DFT results

When substitutional S at the Al site of the Σ5 (310)[001] symmetric tilt grain boundary in CsCl-type IrAl (0.85 nm² per solute atom) is calculated with PBEsol (remark: not checked against measurements; the solute relaxes over 1 Å off that site), the E_seg at the most stable segregation site, relative to a substitutional site in bulk IrAl (negative if bound) is -2.22 eV.